Computed values

Within r2SCAN, Sn2AsS [R-3m, no. 166] is found to have a DOS near EF (about ±0.2 eV) of 0.474 states/eV per atom, an isotropically averaged Drude plasma energy of 5.740 eV, a basal-plane Drude plasma energy ħω_p of 5.791 eV, a bare c-axis plasma frequency ωp,c of 5.639 eV, a bulk resistivity × MFP, directional mean of 12.87 10⁻¹⁶ Ω m² and an in-plane ρλ product of 12.46 10⁻¹⁶ Ω m².